Calculated properties

Task: estimate the r2SCAN + T-matrix result for an interstitial Zn atom in zinc-blende boron nitride (q = +2) (remark: not checked against measurements; the defect's scattering is probably a little low; a charged defect's resonance can depend on the cell's size).
Answer: lowest resonant phonon-scattering frequency, sharp or broad, from the scattering phase shifts 4.9 THz

Task: estimate the HSE06 result for a pair made of a vacant O site and a Si-on-Hf substitution in HfZrO4 (HZO) [Pc] (at an O site coordinated by 2 Hf and 1 Zr (mean distance 2.11 Å), magnetic moment 1 μB in charge state -1 and 0 μB in charge state -2) (remark: it has rearranged away from the named sites).
Answer: (2-/-) CTL above the VBM 4.80 eV and (2-/-) CTL below the CBM 0.82 eV

Task: estimate the HSE06 result for Au on In's site in InAlP2 [P-4m2].
Answer: distance between Au and its nearest neighbor P in the -2 charge state 2.45 Å and Au off-site displacement, q = -2 0.02 Å

Q: What does PBEsol give for the band of the Mo-O stretch of O bonded to two Al and Mo (mixed with the skeletal bend at Al bonded to six O; one mode per cell) at the reacting site after the step MoF6 → MoF5* + F* on Al2O3(0001) (α phase, bare surface) (A_cell = 1.4 nm²) (remark: not checked against measurements; the product may have lower forms; rough, from few k-points)?
A: The sum of the two in-plane components of the infrared intensity per cell is 150 km/mol.

Task: estimate the harmonic transition-state theory on r2SCAN+rVV10//rev-vdW-DF2 result for the reaction Rh(MeCp)(chd)* + O* → Rh(MeCp)* + cyclo[CH(O)CH2CH2CHCHCH]* on Rh(111) (chd: 1,3-cyclohexadiene) (remark: the same calculation in rev-vdW-DF2 missed its lab check on barriers; only an estimate, as no saddle converged; the slab's lower magnetic state isn't used; further bonds break past the saddle).
Answer: log10 of the forward rate coefficient in s⁻¹ per surface site at 200 °C, for unit coverages of the reactants -7.6, log10 of the forward rate coefficient in s⁻¹ per surface site at 300 °C, for unit coverages of the reactants -4.3, log10 of the forward rate coefficient in s⁻¹ per surface site at 400 °C, for unit coverages of the reactants -1.9 and log10(k_rev/s⁻¹) at 300 °C, per site at unit coverages -18.9

Q: What does LAK + defect scattering theory give for a pair made of a vacant Y site and an interstitial N atom in YSi (yttrium monosilicide) [Cmcm] (in a hole beside the vacant site) (remark: not checked against measurements; probably only metastable against splitting into two defects)?
A: The orientationally averaged specific residual resistivity (dilute limit) is 81.4 μΩ cm per at.%.

Task: estimate the LAK with a full core hole on r2SCAN geometries result for an O atom (neighbours Zn at 1.91 Å (which has 4 O), Zn at 1.93 Å (4 O), Zn at 2.02 Å (4 O), Zn at 2.03 Å (4 O)) in amorphous Ga-Zn oxide (Ga:Zn = 1:2) (defect-free, quenched sample 7, 1 eV broadening, energy scale calibrated to ZnO's measured peak) (remark: such values missed their lab check; a learned potential made the glass).
Answer: O K-edge XANES onset energy at σ = 0.25 Mb 532.27 eV, centre of gravity of the oxygen K-edge X-ray absorption spectrum over 528–548 eV 538.62 eV, oxygen K-edge absorption peak energy (1st of 2 peaks) 536.2 eV and O K-edge absorption peak energy (2nd of 2 peaks) 544.8 eV

Q: What does r2SCAN give for Li/Ta co-substituted AlN in the layered hexagonal phase, kept flat, with cation-site fractions of 16.7% and 16.7%, respectively (fully relaxed Al32Li8Ta8N48 supercell, one special quasi-random structure) (remark: the same calculation in HSE06 missed its lab check)?
A: The calculated bandgap (counting any defect levels) is 1.26 eV.

Task: estimate the B2GP-PLYP-D3(BJ)//ωB97X-D3(BJ) result for the gas-phase dissociative ionization e⁻ + AsMe2(OSiMe3) → AsMe(OSiMe3) + CH3⁺ + 2 e⁻ (remark: not checked against measurements).
Answer: E_th (thermochemical, 0 K) 12.43 eV

Task: estimate the rev-vdW-DF2 result for TiBr4 adsorbed on Al-terminated Al3Ti(110) precovered with 7.1 CH3 per nm² (1.4 nm² cell) (remark: the layer has a lower arrangement that the search missed; the search may have missed a lower arrangement of the layer; the layer is metastable; a rough estimate, and no saddle).
Answer: E_pen through the adlayer (relative to the gas phase) 1.10 eV

Q: What does r2SCAN give for an O atom (bonded to 2 In and 1 Ga; 3.76 Å from the defect) at interstitial H (charge +1; as a hydroxyl; nearest metals In at 2.5 Å, In at 2.5 Å, In at 2.8 Å, In at 3.0 Å and In at 3.3 Å) in In-Ga-Zn oxide (amorphous, 4:1:1 metal atomic ratio) (remark: such values missed their lab check; a learned potential made the glass)?
A: The ¹⁷O QCC (C_Q) is 5.87 MHz and the EFG asymmetry parameter η is 0.28.

Task: estimate the LAK on r2SCAN geometries result for an O atom (bonded to 2 In, 1 Ga and 1 Zn; 3.64 Å from the defect) at interstitial H (charge +1; as a hydroxyl; nearest metals Ga at 2.4 Å, Zn at 2.5 Å, Ga at 3.2 Å, Ga at 3.3 Å and In at 3.4 Å) in amorphous phase of InGaZnO4 (270 K/ps quench) (remark: such values missed their lab check; a learned potential made the glass).
Answer: ¹⁷O QCC (C_Q) 0.94 MHz

Q: What does r2SCAN ΔSCF on r2SCAN+rVV10 geometries give for a Zn atom (bonded to 3 Pt of the surface) of the adsorbed product of the step ZnEt* → Zn* + Et* (earlier: ZnEt2 dissociates at its bond to Et) on uncovered (111) face of platinum (coverage 0.94 × 10¹⁴ cm⁻²) (remark: its lab check passed, but had no case like this; the program warned about the relaxation's electronic state; its calibration, in a metal, may not carry over; the product may have lower forms)?
A: The Zn 2p3/2 binding energy (referenced to the Fermi level, calibrated to one measured line) is 1020.86 eV.

Q: What does r2SCAN+rVV10 give for a freestanding (110)-oriented HfO2 thin film 8 cation layers thick, cut from the ferroelectric orthorhombic Pca2_1 phase (polar axis [001], 1 added O (peroxo) per side per 36 Å² cell) (remark: the same calculation in HSE06 missed its lab check; the k-mesh can miss a band edge)?
A: The E_vac − E_VBM(bulk) averaged over both surfaces is 7.44 eV.

Task: estimate the r2SCAN result for AlSb (space group F-43m) doped with Se to 1.1×10²¹ cm⁻³ (6.25% substitution of Sb) (periodically repeated neutral impurities, r2SCAN+rVV10 lattice of the pure host) (remark: not checked against measurements).
Answer: spin-orbit-induced change in the band-filling energy E_F − E_c of the undoped host at equivalent rigid-band electron doping -0.001 eV

Task: estimate the HISS result for a Mg-on-Ti substitution in rutile (titanium dioxide) (net spin moment: 1 μB for charge -1, 0 μB for charge -2) (remark: one charge is never the lowest (negative U); depends on the cell's size; such barriers missed their lab check, and real ones can be far lower).
Answer: height of the crossing point above the initial-state minimum in the configuration coordinate diagram, electron capture at q = -1 0.52 eV

Q: What does r2SCAN give for a free-standing 0.47 nm thick (110) film of TaC [Fm-3m] (3 atomic layers) (remark: magnetic here, unlike the bulk, perhaps spuriously)?
A: The largest local magnetic moment on any atom is 0.22 μ_B, the lowest signed atom-resolved magnetic moment (positive along the largest moment) is -0.03 μ_B and the summed site magnetic moments Σm_i per 6-atom cell is 0.39 μ_B.

Task: estimate the transition-state theory on HSE06-D3(BJ)//r2SCAN+rVV10 result for the ligand transfer F* + SiHCl(CH3)2 → Cl* + SiHF(CH3)2, which hands Cl to a top Al atom (originally bonded to 5 F) on α-AlF3(11-20) (1.39 nm² cell) (remark: r2SCAN+rVV10 missed its lab check on barriers; a lower path may exist; the products lie above the transition state).
Answer: log10 of the reaction rate per free site (s⁻¹) from the gas at 1 Torr and 150 °C 1.3, log10 of the reaction rate per free site (s⁻¹) from the gas at 1 Torr and 250 °C 1.0, log10 of the reaction rate per free site (s⁻¹) from the gas at 1 Torr and 350 °C 0.9, log10 of the unimolecular rate constant in s⁻¹ at 150 °C, adsorbed state to transition state 2.7, log10 of the unimolecular rate constant in s⁻¹ at 250 °C, adsorbed state to transition state 4.6 and log10 of the unimolecular rate constant in s⁻¹ at 350 °C, adsorbed state to transition state 5.9

Q: What does harmonic transition-state theory on RPBE//rev-vdW-DF2 give for the elementary step CHNH2* → CHNH* + H* on the Al/Cu-terminated η2-CuAl(001) surface, with cell axes ordered b < c < a?
A: The log10 of the forward rate coefficient in s⁻¹ at 200 °C is 4.5, the log10 of the forward rate coefficient in s⁻¹ at 300 °C is 6.0, the log10 of the forward rate coefficient in s⁻¹ at 400 °C is 7.1 and the log10(k_rev/s⁻¹) at 300 °C, per site at unit coverages is 2.3.

Task: estimate the rev-vdW-DF2 result for CH3OH adsorbed on Mo(321) with a precoverage of 1.2 C6H6 nm⁻² (lateral cell area: 1.67 nm²) (remark: this method missed its lab check on clean surfaces; the clean surface's cell may differ in width).
Answer: change in adsorbate binding energy from the clean surface (positive = weakened, negative = strengthened) 0.05 eV

Task: estimate the r2SCAN+rVV10 result for the etch step (*Ge)(*GeF)GeF2 + HCl(g) → (*Ge)GeClF2 + *GeHF (HCl breaking the Ge-Ge chain bond; once the site has reacted with 1 F2) on Ge(110), with one F on each top Ge atom (1.36 nm² cell).
Answer: change in outward dipole moment per cell from the initial surface to the transition state 0.48 e Å, Hirshfeld (stockholder) charge of the reacting chlorine atom in the activated complex 0.11 e, Hirshfeld (stockholder) charge of the reacting hydrogen atom in the activated complex 0.07 e and change in outward dipole moment per cell from the initial surface to the adsorbed products 0.21 e Å

Task: estimate the rev-vdW-DF2 on r2SCAN+rVV10 geometries result for the reaction Si-H + H2 → Si-H + H2 of one molecule with one Si-H bond in amorphous Si46N32C26H28 (SiCN:H, [H] = 21 at.%) (at one 1.47 Å Si–H bond selected for a low transition-state energy, attacked Si coordinated by 1 H, 2 N and 1 C, leaving H by 1 Si) (remark: the same calculation in r2SCAN+rVV10 missed its lab check on reaction energies; the glass is a bond-switching model; this glass's gap and easiest reactions may be those of defects; an exchange, so it measures only a rearrangement of the glass).
Answer: reaction energy E_rxn (w.r.t. the isolated molecule and bare glass, by-product outgassed, negative if downhill) 0.00 eV

Task: estimate the PBEsol result for diffusion of interstitial Pd in MgO (magnesium oxide) [Fm-3m] (path: the lowest for long-range travel, charge +2) (remark: not checked against measurements).
Answer: lowest principal value of the elastic dipole difference, saddle point minus orientation-averaged ground state (positive = expansive) -6.3 eV, middle eigenvalue of ΔP = P_saddle − ⟨P_ground state⟩, with ⟨ ⟩ the average over orientations (positive for lattice expansion) 0.2 eV and highest principal value of the activation elastic dipole tensor (saddle point minus orientation-averaged ground state, positive for expansion) 4.5 eV

Q: What does r2SCAN give for a Zn atom (bonded to 4 O at 1.86 to 2.22 Å) in amorphous Ga-Zn oxide (Ga:Zn = 1:5) (defect-free, quenched sample 5) (remark: such values missed their lab check; a learned potential made the glass)?
A: The ⁶⁷Zn C_Q is -40.4 MHz and the EFG asymmetry parameter η is 0.34.

Task: estimate the HSE06 result for a pair made of a N-on-O substitution and a N-on-O substitution in quartz-type germanium dioxide (charge -1, spin 1/2, about C1 symmetry, nucleus: Ge with 3 O at 1.74 to 1.76 Å and 1 N at 1.81 Å, 1.81 Å from the atom with the most spin) (remark: this charge is never the stable one; the isotropic part lacks core polarization).
Answer: isotropic ⁷³Ge hyperfine constant 21.6 MHz and anisotropic ⁷³Ge hyperfine coupling constant b (A∥ = a + 2b) -0.56 MHz

Task: estimate the r2SCAN-D4/SMD//B3LYP-D4 result for the aqueous reaction H2O2 + H6O5Si3 (SMILES O[Si]1(O)O[SiH2]O[SiH2]O1) → Si(OH)2(OOH)(OSiH2OSiH2OH) (purely implicit solvation in pure water, undissociated molecules at 1 M) (remark: checked against only a few measurements).
Answer: ΔG_rxn at 25 °C 30.3 kJ mol⁻¹

Q: What does B2GP-PLYP-D3(BJ)//ωB97X-D3(BJ) give for the gas-phase dissociative electron attachment e⁻ + Cr(CO)5(N2) → Cr(CO)4(N2)⁻ + CO (remark: not checked against measurements; the double hybrid and the other functionals disagree; spin-contaminated)?
A: The E_th (thermochemical, 0 K) is 0.52 eV.

Q: What does HISS give for a Si dangling bond (backed by two Si and one Ge, a centre of the Pb family) near the interface of SiO2 on Si0.5Ge0.5(001) strained to Si (0.9 Å into the Si0.5Ge0.5 from interface 1, total charge 0, reaction: Si• + HF → Si-F + H) (remark: one path at one site in one model; the released atom ends up bonded, not free; an end point may not be fully relaxed; the path dips below its end; not checked against measurements)?
A: The reaction energy ΔE_r (E_FS − E_IS) is 0.01 eV.

Task: estimate the HSE06 result for a pair made of a Fe-on-Ga substitution and a B-on-Ga substitution in hexagonal gallium nitride (ground-state configuration in each charge state) (remark: a charge isn't stable at this strain; not checked against measurements).
Answer: strain-induced shift in formation energy under -2% in-plane biaxial strain on (001), q = +1, E_F = E_VBM -188 meV

Task: estimate the HSE06 result for a pair made of an interstitial H atom and a Ti-on-Mo substitution in 2H-molybdenum disulfide (2H polytype, at the measured lattice, charge -1, Cs symmetry, local vibrational mode: the 3rd highest of 3, a bend or wag of H across its bond to S) (remark: the structure may be metastable in r2SCAN).
Answer: ν_harm 566 1/cm

Task: estimate the r2SCAN on r2SCAN+rVV10 geometries result for a surface O atom (bonded to 2 Zr, and to C of the adsorbate; level with the adsorbate-free surface's top heavy atom) beside intact adsorbed EtCOOH on ZrO2(-111) (monoclinic, clean surface) (coverage 0.75 × 10¹⁴ cm⁻²) (remark: at best metastable, as a reacted form is lower; a bond of the surface opens).
Answer: ground-state partial charge on O from Bader analysis -1.27 e and Q_Bader of O (final state, incl. core-hole charge) -0.76 e

Task: estimate the ωB97M-V/SMD//B3LYP-D4 result for the oxidation of the Si–Si bond in the silicon cluster model SiH(SiH3)F-SiH3 by HO2⁻ in aqueous solution (extra explicit H2O: 3, etchant: 1 mol/L, reaction type: multistep oxidation) (remark: this method missed its lab check; the change with temperature is unreliable; another of the molecules may react from a side branch more easily).
Answer: largest free energy barrier at 80 °C measured from the reactants or any preceding minimum 33.6 kJ mol⁻¹